Computed values

A neutral I vacancy defect (site 3 of 3) in Na4LiI5 (R-3m) (supercell of 30 atoms) was studied in r²SCAN, where its total magnetization of the cell equals 1 μB and its maximum site-projected spin moment equals 0.043 μB.

P substituting for S in Cs2NbSBr5 (I4mm) (1 in 4) was studied in CAM-B3LYP, where its theoretical HOMO-LUMO gap equals 3.939 eV, its total magnetization of the cell equals 1 μB and its maximum site-projected spin moment equals 0.357 μB.

A (110)-oriented surface of CsSnS3 (P-1) (film thickness 14.4 Å) was studied in LDA (remark: doubtful: it includes the strain energy of another functional's geometry), where its specific surface energy equals 0.22 J m-2.

A (100)-oriented surface of MgPb2SSe2 (Imm2) (film thickness 6.1 Å) was studied in r2SCAN+SOC, where its work function Φ equals 4.36 eV.

YTi2Al4 (I4/mmm) was studied in HISS, where its theoretical band-gap energy equals 0.00 eV.

Within LDA, a (110)-oriented surface of NiCu3 (P4/mmm) (film thickness 8.8 Å) is found to have a work function Φ of 5.07 eV.

Within GGA-PBEsol, the (110) surface of Nb8Rh (I4/mmm) (13.7 Å film) is found to have a DOS within ~0.2 eV of EF of 0.907 states/eV per atom.

Within r²SCAN, a (100) thin film of Au3Ag8 (approximately 9 Å thick, {510} in cubic notation, with palladium replacing the outermost silver) is found to have a work function Φ of 4.51 eV.

CsAgS3 (C2/c) was studied in GGA-PBEsol, where its me* equals 0.41 m_0.

In3GaSb2Bi2 (C2) was studied in v2-sregTM, where its DOS within ~0.4 eV of EF equals 0.064 states/eV per atom.

A (11-20)-oriented surface of Zn5S2SeTe2 (R3m) (film thickness 4.0 Å) was studied in HISS+SOC, where its E_vac − E_CBM equals 2.63 eV.

MoWPt4 (C2/m) was studied in TM (remark: doubtful: it includes the strain energy of another functional's geometry), where its enthalpy of mixing ΔH_mix from the Immm end members WPt2 and MoPt2 equals -1.769 meV per atom.

Within GGA-PBEsol, a (10-10) thin film of PrCd2 (around 9 angstroms thick, outermost cadmium swapped out for lithium) is found to have a theoretical band-gap energy of 0.00 eV.

Within r2SCAN-L, a neutral Pt vacancy (12-fold site) in YPt3P (I4mm) (25-atom cell, from the pure elements) (remark: doubtful: it includes the strain energy of another functional's geometry) is found to have a defect formation enthalpy ΔHf of 1.41 eV.

Within r2SCAN+rVV10, a (11-20)-oriented surface of Pd2NiAu (R-3m) (film thickness 8.3 Å) is found to have a work function Φ of 4.78 eV.

Within HSE, a (110)-oriented surface of AgIn4 (I4/mmm) (film thickness 9.3 Å) is found to have a theoretical band-gap energy of 0.00 eV.

A (110)-oriented surface of NiAu2 (I4/mmm) (film thickness 10.0 Å) was studied in HSE (remark: doubtful: it includes the strain energy of another functional's geometry), where its specific surface energy equals 1.30 J m-2.

Within r2SCAN+SOC, BaLaZn2Si2 (P-3m1) is found to have a DOS within ~0.4 eV of EF of 0.471 states/eV per atom.

A (10-10)-oriented surface of Au5CuSn6 (P-31m) (film thickness 19.3 Å) was studied in optPBE-vdW (remark: doubtful), where its DOS within ~0.2 eV of EF equals 0.417 states/eV per atom.

Ti2CrIr (P4/mmm) was studied in GGA-PBEsol, where its C33 equals 373.3 GPa, its C44 equals 91.48 GPa, its Voigt-Reuss-Hill Poisson ratio ν_VRH equals 0.306, its polycrystalline longitudinal sound velocity equals 5.844 km/s, its aggregate shear-wave velocity VS equals 3.092 km/s and its elastic Debye temperature θD equals 428.2 K.

Within HSE, a (110)-oriented surface of Ti3Ni5 (P4/mmm) (film thickness 10.8 Å) (remark: doubtful: it includes the strain energy of another functional's geometry) is found to have a specific surface energy of 1.98 J m-2.

Within HSE, a (10-10)-oriented surface of Ti3Ir2Zn3 (P-62m) (film thickness 18.1 Å) is found to have a DOS within ~0.2 eV of EF of 0.540 states/eV per atom.

The (001) surface of Ta2WGe3Si3 (C2) (13.2 Å film) was studied in GGA-PBEsol, where its work function Φ equals 4.21 eV.

Ag3Pd3InSb (Imm2) was studied in MS-PBEl, where its DOS within ~0.4 eV of EF equals 0.386 states/eV per atom.